Within r²SCAN+rVV10, monoclinic MnN₂F₂ (C2/m) (remark: elastically unstable) is found to have a stiffness coefficient c46 of 1.7 GPa.
Within r²SCAN+rVV10, tetragonal AgCuAl₂Te₄ (I-4) is found to have a stiffness coefficient c11 of 73.1 GPa, a stiffness coefficient c12 of 43.9 GPa, a stiffness coefficient c13 of 45.8 GPa, a stiffness coefficient c33 of 72.0 GPa, a stiffness coefficient c44 of 28.9 GPa and a stiffness coefficient c66 of 29.3 GPa.
tetragonal Zr₆PdPt (I4/mmm) was studied in DFT (r2SCAN), where its stiffness coefficient c11 equals 183 GPa, its stiffness coefficient c12 equals 99.9 GPa, its stiffness coefficient c13 equals 98.8 GPa, its stiffness coefficient c33 equals 134 GPa, its stiffness coefficient c44 equals 69.7 GPa and its stiffness coefficient c66 equals 58.6 GPa.
Within DFT (r2SCAN), tetragonal LaIrCuGe₂ (I-4m2) is found to have a stiffness coefficient c11 of 188 GPa, a stiffness coefficient c12 of 66.0 GPa, a stiffness coefficient c13 of 94.4 GPa, a stiffness coefficient c33 of 158 GPa, a stiffness coefficient c44 of 54.9 GPa and a stiffness coefficient c66 of 18.9 GPa.
Within DFT (r2SCAN), Sc4GeN3 (P63/mmc) is found to have a stiffness coefficient c11 of 328 GPa, a stiffness coefficient c12 of 83.9 GPa, a stiffness coefficient c13 of 77.7 GPa, a stiffness coefficient c33 of 323 GPa and a stiffness coefficient c44 of 116 GPa.
trigonal Y₃PdZn₂ (P-3m1) was studied in DFT (r2SCAN), where its stiffness coefficient c11 equals 127 GPa, its stiffness coefficient c12 equals 53.1 GPa, its stiffness coefficient c13 equals 46.4 GPa, its stiffness coefficient c33 equals 129 GPa, its stiffness coefficient c44 equals 34.0 GPa and its stiffness coefficient c14 equals 4.0 GPa.
Within r²SCAN+rVV10, orthorhombic phosphorus (Pmna) (remark: elastically unstable) is found to have a stiffness coefficient c44 of -8.2 GPa, a stiffness coefficient c55 of 53.7 GPa and a stiffness coefficient c66 of -7.2 GPa.
AgBi2S3Cl (P21/m) was studied in DFT (r2SCAN), where its stiffness coefficient c44 equals 19.5 GPa, its stiffness coefficient c55 equals 23.3 GPa, its stiffness coefficient c66 equals 20.3 GPa, its stiffness coefficient c15 equals -6.4 GPa, its stiffness coefficient c25 equals -4.5 GPa and its stiffness coefficient c35 equals -3.9 GPa.
Within DFT (r2SCAN), orthorhombic NbCoAu (Cmcm) is found to have a stiffness coefficient c11 of 203 GPa, a stiffness coefficient c12 of 140 GPa, a stiffness coefficient c13 of 158 GPa, a stiffness coefficient c22 of 281 GPa, a stiffness coefficient c23 of 144 GPa and a stiffness coefficient c33 of 250 GPa.
cubic Sc₆CBi₂ (Fm-3m) was studied in DFT (r2SCAN), where its stiffness coefficient c11 equals 96.0 GPa, its stiffness coefficient c12 equals 64.1 GPa and its stiffness coefficient c44 equals 53.2 GPa.
Within DFT (r2SCAN), orthorhombic Ba₂AgGa₃ (Fmmm) is found to have a stiffness coefficient c44 of 17.4 GPa, a stiffness coefficient c55 of 21.6 GPa and a stiffness coefficient c66 of 19.0 GPa.
Within r²SCAN+U, BiCu3Ni4O12 (Im-3) is found to have a stiffness coefficient c11 of 329 GPa, a stiffness coefficient c12 of 138 GPa and a stiffness coefficient c44 of 88.0 GPa.
BaRhGa2 (Cmcm) was studied in DFT (r2SCAN), where its stiffness coefficient c11 equals 125 GPa, its stiffness coefficient c12 equals 30.7 GPa, its stiffness coefficient c13 equals 71.0 GPa, its stiffness coefficient c22 equals 75.0 GPa, its stiffness coefficient c23 equals 37.3 GPa and its stiffness coefficient c33 equals 93.6 GPa.
Within r²SCAN+rVV10, monoclinic Ni₂VTe₂Se (P2₁/m) is found to have a stiffness coefficient c44 of 36.4 GPa, a stiffness coefficient c55 of 17.7 GPa, a stiffness coefficient c66 of 16.7 GPa, a stiffness coefficient c15 of 2.5 GPa, a stiffness coefficient c25 of 5.9 GPa and a stiffness coefficient c35 of 24.5 GPa.
orthorhombic LaAgAu (Pmma) was studied in DFT (r2SCAN), where its stiffness coefficient c44 equals 16.4 GPa, its stiffness coefficient c55 equals 11.7 GPa and its stiffness coefficient c66 equals 21.1 GPa.
Within r²SCAN+U, triclinic Ca₂MgFe(CO₃)₄ (P-1) is found to have a stiffness coefficient c45 of 2.1 GPa, a stiffness coefficient c46 of -8.8 GPa and a stiffness coefficient c56 of 0.9 GPa.
Within r²SCAN+rVV10, monoclinic C₈H₂₀Br₄N₂Pb (P2₁/c) is found to have a stiffness coefficient c11 of 21.0 GPa, a stiffness coefficient c12 of 10.0 GPa, a stiffness coefficient c13 of 9.9 GPa, a stiffness coefficient c22 of 22.7 GPa, a stiffness coefficient c23 of 12.4 GPa and a stiffness coefficient c33 of 25.5 GPa.
Ba4ZrO6 (R-3c) was studied in DFT (r2SCAN), where its stiffness coefficient c11 equals 128 GPa, its stiffness coefficient c12 equals 59.7 GPa, its stiffness coefficient c13 equals 47.5 GPa, its stiffness coefficient c33 equals 193 GPa, its stiffness coefficient c44 equals 34.5 GPa and its stiffness coefficient c14 equals 1.4 GPa.
Within r²SCAN+rVV10, orthorhombic BaAuP (Cmcm) is found to have a stiffness coefficient c11 of 92.7 GPa, a stiffness coefficient c12 of 9.7 GPa, a stiffness coefficient c13 of 9.4 GPa, a stiffness coefficient c22 of 102 GPa, a stiffness coefficient c23 of 50.9 GPa and a stiffness coefficient c33 of 67.5 GPa.
La2Rh2Si (C2/c) was studied in DFT (r2SCAN), where its stiffness coefficient c46 equals 5.9 GPa.
Within r²SCAN+rVV10, Mg5Al2Sb6 (Pbam) is found to have a stiffness coefficient c44 of 1.4 GPa, a stiffness coefficient c55 of 11.3 GPa and a stiffness coefficient c66 of 24.6 GPa.
Within DFT (r2SCAN), trigonal Sc₂Rh₃In (P-3m1) is found to have a stiffness coefficient c11 of 256 GPa, a stiffness coefficient c12 of 113 GPa, a stiffness coefficient c13 of 110 GPa, a stiffness coefficient c33 of 258 GPa, a stiffness coefficient c44 of 74.4 GPa and a stiffness coefficient c14 of 0.0 GPa.
Bi2Cu(SeO3)4 (P21/c) was studied in DFT (r2SCAN), where its stiffness coefficient c46 equals -3.0 GPa.
tetragonal BaPr₂MnS₅ (I4/mcm) was studied in DFT (r2SCAN), where its stiffness coefficient c11 equals 102 GPa, its stiffness coefficient c12 equals 46.2 GPa, its stiffness coefficient c13 equals 38.1 GPa, its stiffness coefficient c33 equals 108 GPa, its stiffness coefficient c44 equals 30.5 GPa and its stiffness coefficient c66 equals 39.4 GPa.